compound & symmetry & functional & result \\
\hline
KAu3Tl4 & P4/mmm, tetragonal & DFT (r2SCAN) & net moment 0.00 μB/atom \\
ScTa2S6 & C2/m, monoclinic & r²SCAN+D4 & volume 20.9 Å³/atom \\
Na2BeSiO4 & P21/c & DFT (r2SCAN) & energy of formation -2.68 eV/atom \\
AgCuCdSnSe4(103) surface & I-4, tetragonal & r²SCAN+rVV10 & surface energy 0.56 J/m2 \\